## hydrogen interstitial (H_i) in a-In-Ga-Zn-O with In:Ga:Zn = 3:1:1, 168-atom sample no. 8, Fermi level at the conduction band minimum, against ½H2
HISS results
remark: a learned potential made the glass; the activation energy is too high, to judge by measurements
lowest formation energy plus long-range migration barrier (charge +1): 0.19 eV

## interstitial H in non-crystalline In-Ga oxide of metal ratio In:Ga = 1:2, 180-atom sample no. 7, Fermi level at the conduction band minimum, against ½H2
DFT (r2SCAN) results
remark: a learned potential made the glass; the activation energy is too high, to judge by measurements
lowest formation energy plus long-range migration barrier (charge +1): 0.23 eV

## interstitial H in non-crystalline Ga-Zn oxide of metal ratio Ga:Zn = 1:1, 162-atom sample no. 4, Fermi level at the conduction band minimum, against ½H2
DFT (r2SCAN) results
remark: a learned potential made the glass; the activation energy is too high, to judge by measurements
lowest formation energy plus long-range migration barrier (charge +1): 0.50 eV

## interstitial H in amorphous In-Sn-Zn oxide (In:Sn:Zn = 3:1:2), 145-atom sample no. 3, Fermi level at the conduction band minimum, against ½H2
HSE06 (relaxed in HSE06) results
remark: a learned potential made the glass; the activation energy is too high, to judge by measurements on In-Ga-Zn oxides
lowest formation energy plus long-range migration barrier (charge +1): -0.13 eV